{"compound": "FeV₂O₅", "space_group": "Cmcm", "method": "r²SCAN+U", "C11 [GPa]": 363, "C12 [GPa]": 161, "C13 [GPa]": 136, "C22 [GPa]": 299, "C23 [GPa]": 108, "C33 [GPa]": 279}
{"compound": "ZrCu₃Ge₂", "space_group": "C2/m", "method": "r2SCAN", "absorptive part of the interband relative permittivity at 3 eV": 16, "absorptive part of the interband relative permittivity at 5 eV": 10}
{"compound": "LuGaO₃", "space_group": "P6₃cm", "method": "r2SCAN", "band gap pressure coefficient [meV/GPa]": 25.3, "calculated volumetric deformation potential of the energy gap [eV]": -4.62, "calculated V(∂Eg^dir/∂V) [eV]": -4.62, "bulk modulus (K) [GPa]": 182}
{"compound": "Sc₄Rh₂CuGa", "space_group": "R3̄m", "method": "r2SCAN", "average interband ε₂ between 800 and 2500 nm": 31}